When Pd2AuZn3 (P4/mmm, no. 123) (at 10 GPa) is calculated with GGA-PBEsol (remark: without LO-TO splitting), the highest zone-center phonon is 233 cm-1.